Calculated properties

- bare GaN(10-10) surface, C atom (bonded to 3 H and Al; one of 2 alike) of intact adsorbed AlMe2Cl, surface coverage 1.01 nm⁻²: HSE06 ΔSCF on r²SCAN+rVV10 geometries (remark: its lab check passed, but had no case like this; at best metastable, as a reacted form is lower) E_B(C 1s) (adsorbate-free surface E_vac = 0, calibrated to one experimental line) 287.84 eV
- hydroxylated α-cristobalite SiO2(101) with 4.9 single silanols per nm², reaction O-SiH2(NHtBu)* + O3 → O-SiH(NHtBu)(OOOH)* (oxidant's insertion; following O-H* + SiH2(NHtBu)2 → O-SiH2(NHtBu)* + tBuNH2; the grafted Si is bonded to one O of the surface), periodic surface cell, 1.63 nm²: r²SCAN+rVV10 ZPE(TS) − ZPE(adsorbed state) -0.05 eV, change in the transition-state energy on including ZPE, versus separated reactants -0.02 eV, zero-point correction to E_ads before reaction 0.03 eV, difference in zero-point energy between the product and the separated reactants (product minus reactants) 0.16 eV
- amorphous Si3N4 with 4.3 NH2 and 4.3 NH per nm², etch step (*N)SiF3 + HF(g) + HF(g) → *NH + HF(g) + SiF4(g) (HF breaking the last Si-N back bond, with a second HF as the proton's relay; once the site has reacted with 2 HF), initial first coordination shell of one Si: F at 1.58, 1.58, 1.58 Å and N at 1.67 Å, in-plane cell area 1.16 nm²: rev-vdW-DF2//r²SCAN+rVV10 (remark: not checked against measurements; its edge-sharing tetrahedra may be unusually reactive; one patch of a glass that a learned potential made; one site of one small amorphous model; the surface is metastable, as it has a lower form) reaction energy from the separated reactants to the separated products -0.16 eV, reaction energy before product desorption, relative to the separated reactants -1.06 eV, total desorption energy of both gaseous products 0.91 eV
- Ge, N_Ge-N_Ge complex, lowest formation energy configuration for each q: HSE06 lowest eigenvalue of the elastic dipole tensor in charge state 0 (positive for lattice expansion) -27.8 eV, second-largest principal component of the elastic dipole tensor for charge state 0 (positive if the defect expands the lattice) -27.8 eV, largest eigenvalue of the defect force-dipole tensor at charge 0 (positive when the defect expands the lattice) 2.2 eV
- HfN (Fm-3m), sheared along [11-2] on (111), cell otherwise free to relax: r2SCAN ρv² of the slowest elastic wave under 21% shear strain 68.5 GPa, ρv² of the slowest elastic wave under 24.5% shear strain 39.0 GPa
- hydroxylated anatase TiO2 (001) facet with 4.7 singly coordinated OH groups per nm², F atom (bonded to Cl, and to Ti of the surface) of intact adsorbed ClF3, surface coverage 0.78 nm⁻²: HSE06 ΔSCF on r²SCAN+rVV10 geometries (remark: not checked against measurements; the real surface's full reconstruction is left out; partly dissociated, with a bond stretched by over 18%; less sure, as electrons probably drifted into a level that the hole pulls down) core-level F 1s binding-energy shift relative to F bonded to Cl in gaseous ClF3, a mean over 3 such atoms -1.23 eV
- bare Al(111), surface Al atom (bonded to 7 Al, and to O of the adsorbate; 0.2 Å above the adsorbate-free surface's top heavy atom) beside intact adsorbed HCOOH, coverage 0.91 per nm²: RPBE ΔSCF on r²SCAN+rVV10 geometries (remark: its lab check passed, but had no case like this) Al 2p3/2 core-level binding energy relative to E_F (calibrated against one experimental peak) 72.90 eV, aluminum 2p3/2 core-electron binding energy shift (ΔCEBE) from the same level in the substrate 0.25 eV
- antiferrodistortive SrTiO3, Re_Ti, charge +1, spin 1, about C1 symmetry, nucleus: O with 1 Re at 1.93 Å, 1 Ti at 2.04 Å and 2 Sr at 2.69 to 2.70 Å, 1.93 Å from the atom with the most spin: r²SCAN on HSE06 geometries (remark: some of the distortion may be the host's own) quadrupolar coupling constant χ of oxygen-17 -2.19 MHz, net unpaired spin inside the atomic Voronoi polyhedron 0.066 electrons
- dissociation of adsorbed N2H4 into 2 adsorbed NH2 on Mo(321) with 12.6 preadsorbed NH per nm², cell cross-section 1.11 nm^2: harmonic transition-state theory on rev-vdW-DF2 (remark: this method missed its lab check on clean surfaces' barriers; the barrier may be too high, as the path starts above the reactants' lowest state; any barrier to entering the layer is left out) log10 of the reactive sticking coefficient at 300 °C, neglecting site blocking by the layer 0.0
- Zn2SnO4 (P4122) doped with 1.5×10^21 cm^-3 Ti on Zn sites (6.25% substitution), neutral impurity under periodic boundary conditions, site surrounded by 6 O, site-symmetry group 2, cell held at the undoped r2SCAN lattice, without spin-orbit coupling: TASK on r²SCAN geometries (remark: not checked against measurements) centroid of the second-lowest majority-spin Ti d band in the conduction band, measured from the valence band maximum 4.30 eV, minimum energy of the second-lowest majority-spin Ti d band within the conduction band, measured from the valence-band edge 4.19 eV, top of the second-lowest majority-spin Ti d level in the conduction band above the valence band edge 4.34 eV, filling of the second majority-spin Ti d level counted up from the lowest, in the conduction band 20 %, on-site Ti contribution to the second-lowest majority-channel Ti d state in the conduction band 75 %
- diffusion of the pair of substitutional W and a vacancy on Cu sites in bulk θ-CuAl2: PBEsol (remark: not checked against measurements; the defect's lowest form includes an antisite, and might come apart; a path might leave an antisite behind) migration energy barrier 0.85 eV
- precursor complex in the gas-phase ligand metathesis of SiH2F2 with AlH3 giving SiH3F and AlH2F, singlet state: r²SCAN-D4//ωB97X-D3(BJ) (remark: not checked against measurements) enthalpy at 298 K with respect to the infinitely separated reactants -42.0 kJ mol⁻¹
- monoclinic ZrO2, Ta_Zr-N_O complex, charge -1, spin 1/2, on the O site with 4 Zr at a mean 2.21 Å, about C1 symmetry, nucleus: Zr with 6 O at 2.07 to 2.32 Å and 1 N at 2.19 Å, 3.26 Å from the atom with the most spin: DD-PBE0 on HSE06 geometries (remark: not checked against measurements) ⁹¹Zr quadrupole coupling constant C_Q 28.7 MHz
- CH3CH2I(a) → CH3CHI(a) + H(a) on Rh(111) precovered with 1.3 hexafluoroacetylacetonato ligands/nm², 1.57 nm² cell, hfac: hexafluoroacetylacetonate: r²SCAN+rVV10//rev-vdW-DF2 (remark: not checked against measurements; the slab's lower magnetic state isn't used) surface reaction energy ΔE, each adsorbate in its own cell -0.19 eV
- elementary step SiClN(CH3)2* → N(CH3)2* + SiCl* over (Ni,Si)-terminated NiSi(010) indexed with b < a < c: harmonic transition-state theory on r²SCAN+rVV10//rev-vdW-DF2 (remark: the same calculation in rev-vdW-DF2 missed its lab check on barriers) log10 of the forward rate constant in s⁻¹ at 200 °C 9.7, log10 of the forward rate constant in s⁻¹ at 300 °C 10.4, log10 of the forward rate constant in s⁻¹ at 400 °C 10.8, log10 of the reverse rate constant in s⁻¹ at 300 °C, per site at unit coverages 11.2
- amorphous In-Ga-Zn oxide (In:Ga:Zn = 3:1:2), O atom (bonded to 2 In, 1 Ga and 1 Zn; to 1 In, 1 Ga and 1 Zn without the defect; 3.19 Å from the defect) at interstitial H (charge +1; as a hydroxyl; nearest metals Ga at 2.3 Å, In at 2.7 Å, In at 2.7 Å, In at 2.9 Å and In at 2.9 Å): LAK on r²SCAN geometries (remark: such values missed their lab check; a learned potential made the glass; includes a lasting rearrangement of the glass) ¹⁷O QCC (C_Q) 4.24 MHz
- HfO2 (monoclinic, (001) orientation) on SiO2 (amorphous), Hf atom (bonded to 6 O at 1.90 to 2.79 Å; 2.4 Å from the defect's centre; 0.9 Å into the monoclinic HfO2 from the interface) at an O vacancy (charge +2; 2.5 Å into the monoclinic HfO2 from the interface) in a stack: HSE06 ΔSCF (remark: atoms' shifts narrowly missed their lab check; one small model of the interface; the frozen core made Hf's shifts 21% too large in test molecules) Hf 4f CLS vs. the average BE in the defect-free m-HfO2 interior 0.76 eV
- amorphous InZnO_x (In/Zn = 1/5), O atom (bonded to 1 In and 3 Zn; 3.24 Å from the defect) at an O vacancy holding one H (charge +1; as H on metal; the missing O was bonded to 1 In and 3 Zn; nearest metals In at 2.0 Å, Zn at 2.1 Å, Zn at 2.3 Å, Zn at 3.1 Å and Zn at 3.2 Å): r2SCAN (remark: not checked against measurements; a learned potential made the glass; without the cell's charged background, about 0.2 eV higher per unit of positive charge; with the core hole its sign may differ) initial-state O 1s core-level binding energy shift relative to the O average in the defect-free film 0.20 eV, initial-state oxygen 1s core-electron binding energy minus that of the same atom without the defect -0.06 eV
- [Ga(C10H13N2O8)(H2O)] = [Ga(C10H12N2O8)]⁻ + H2O + H⁺ in water, ligand, in any protonation state: ethylenediaminetetraacetate: ωB97M-V/SMD//B3LYP-D4 with 12 explicit outer waters (remark: this method missed its lab check; the method's mean absolute error on like measurements is 1.6 log units; a structure keeps a stray imaginary mode) −log K_a at 25 °C 1.7, standard Gibbs free energy of reaction at 25 °C 9.4 kJ mol⁻¹
- fluorinated alpha-Al2O3(0001), 15.3 F/nm², reaction Al(CF3COO)2* + F* + CF3COOH(g) → Al(CF3COO)3* + HF(g) at a top Al atom (originally bonded to 3 O and 3 F), 1.37 nm^2 surface supercell: RPBE//r²SCAN+rVV10 (remark: not checked against measurements; a state may be metastable) reaction energy for uptake of the ligand 0.04 eV
- HfO2/Si(001), Hf atom (bonded to 5 O at 1.97 to 2.15 Å; 2.3 Å from the defect's centre; 3.0 Å into the amorphous HfO2 from the interface) at an O vacancy (charge +2; 3.2 Å into the amorphous HfO2 from the interface) in a stack: HSE06 (remark: one small model of the interface) Hf IAO charge (ground state) 1.59 e
- bare Cu(111) surface, band of the umbrella of CH3 bonded to Si (3 modes per cell) at the reacting site after the step SiMe3(NMe2) → SiMe3* + NMe2*, supercell cross-section 0.9 nm²: r²SCAN+rVV10 (remark: not checked against measurements; the product may have lower forms) out-of-plane IR intensity per cell 1.1 km/mol
- AlN, V_N-Si_Al complex, charge -3, spin 1/2, about Cs symmetry, nucleus: Al with 4 N at 1.81 to 1.93 Å, 3.24 Å from the atom with the most spin, mean of 2 alike: r²SCAN on HSE06 geometries aluminum-27 nuclear quadrupole coupling eQV_zz/h -9.14 MHz, net unpaired spin inside the atomic Voronoi polyhedron -0.001 electrons
- reaction Al(CH3CH(CH2)CH3)Cl* → Al(CH3CH(CH2)CH3)* + Cl* on Al/Cu-terminated η2-CuAl(001) (axes b < c < a): r²SCAN+rVV10//rev-vdW-DF2 (remark: the same calculation in rev-vdW-DF2 missed its lab check) activation energy from the adsorbed reactant 0.68 eV
- Ru2Al3 (I4/mmm), S trapped at a vacancy of Ru, S next to 4 Ru and 5 Al, one Al atom moved from its own site to a site of Ru, including the vacancy's formation, S taken from H2S with release of H2, removed Ru referred to the pure element: r2SCAN (remark: not checked against measurements) solution energy without ZPE correction 1.86 eV, solution energy E_sol including zero-point energy 1.79 eV
- 0.25 ML O(hcp)/Ru(0001)-(2×2), C atom (bonded to 3 H and Si; C-Si 1.89 Å) of intact adsorbed SiMe3(NEt2), surface coverage 0.99 nm⁻²: r²SCAN ΔSCF on r²SCAN+rVV10 geometries (remark: not checked against measurements) core-level C 1s binding-energy shift (relative to C bonded to 3 H and Si in gaseous SiMe3(NEt2), after adding the adsorbate-free surface's work function) -0.77 eV
- amorphous In-Ga-Zn-O (In:Ga:Zn = 1:2:1), Ga atom (bonded to 5 O; 3.65 Å from the defect) at an O vacancy holding one H (charge -1; as H on metal; the missing O was bonded to 1 In and 2 Ga; nearest metals Ga at 1.9 Å, In at 2.0 Å, Ga at 2.5 Å, Zn at 2.7 Å and In at 3.1 Å): HSE06 on r²SCAN geometries (remark: such values missed their lab check; a learned potential made the glass; metals trap two of the electrons, and in HSE06 such forms are almost never as stable as charge +1; includes a lasting rearrangement of the glass) ⁷¹Ga C_Q -9.4 MHz
- surface reaction CH3NH2_ads → CH3NH_ads + H_ads on tetragonal MoSi2(110) terminated by both Mo and Si atoms: r²SCAN+rVV10//rev-vdW-DF2 (remark: not checked against measurements) surface reaction energy ΔE, each adsorbate in its own cell 0.20 eV
- second intermediate in the aqueous cleavage of the Si-Ge bond of Si(OH)3-GeH3 (a cluster model of SiGe) by HF with H3O⁺, 3 further explicit waters, etchant at 1 mol/L, its parts already together, associative path; at this point: with the bond broken and a new group on the center: ωB97M-V/SMD//B3LYP-D4 IAO atomic charge at the Si centre 2.02 e, partial charge on the leaving germanium from intrinsic atomic orbital analysis -0.31 e, WBI of the newly formed Si–F bond 0.63
- gaseous GeCl3(hfac), name: trichloro(hexafluoroacetylacetonato)germane: binary-encounter-Bethe (BEB) theory on Hartree-Fock orbitals with an ωB97M-V threshold (remark: not checked against measurements) electron-impact TICS at 12 eV 0.136 Å², electron-impact TICS at 15 eV 1.12 Å², electron-impact TICS at 20 eV 4.76 Å², electron-impact TICS at 30 eV 12.5 Å², electron-impact TICS at 50 eV 20.9 Å², electron-impact TICS at 70 eV 24.0 Å²
- substitutional Ge on an Ga site near the amorphous Al2O3/amorphous InGaZnO4 interface, 5-coordinated site (all O) in amorphous InGaZnO4, 0.2 Å away from interface 2: HSE06 (remark: one site in one model) net spin magnetic moment in charge state +1 0.00 μ_B, length of the shortest bond formed by the Ge atom, with O, charge state +1 1.790 Å, IAO atomic charge of Ge for the defect in charge state +1 1.56 e
- dimerized Si(100) slab (2×1 reconstruction, one terminal H per dimer atom), band of the symmetric B-Cl stretch of Cl bonded to B (mixed with the Si-B stretch of B bonded to two Cl and Si; motion of the slab's own bonds; the lower in wavenumber of 2 such; one mode per cell) at the reacting site after the step Si-H* + BCl3 → Si-BCl2* + HCl, supercell cross-section 1.2 nm²: r²SCAN+rVV10 (remark: the product may have lower forms; less sure, as it couples to atoms that were held) contribution of the assigned motion to the band 46 %